Computed values

[HSE06@PBE] zirconium(IV) silicate, (110) thin film, about 9 Å thick, with S for the outermost O: computed direct gap E_g,dir = 3.646 eV
[r²SCAN+rVV10] GeTe, (100) film, about 12 Å thick: computed direct gap E_g,dir = 0.419 eV